Calculated properties

substitutional sodium on an tungsten site in a-W36Si14N50, avg. over sites / PBEsol on r2SCAN geometries (remark: not checked against measurements; a learned potential made the glass; only 1 site gave a value; sites were chosen for an easy hop of the host's atom) / E_b(solute–V_W), neighbouring pair, positive for attraction: 0.60 eV / relative activation energy for vacancy hopping vs W (barrier difference less binding): -1.05 eV